First-principles data

Pd5Ge2(1 1 -2) surface in C2/c, no. 15 by r2SCAN → γ_surf 1.19 J/m²
ZrIr2Zn in P4/mmm, no. 123 by r2SCAN → crystal density 14.49 g/cm^3, energy relative to competing phases -3 meV atom⁻¹, E_coh per atom 6.09 eV atom⁻¹, density of states at the Fermi energy 0.21 per eV per atom
Ru3O3F8 in P4/mcc by r2SCAN → volume 15.1 Å^3/atom
Ti6C5Sb in R3m by r2SCAN → formation energy from the elements -0.90 eV atom⁻¹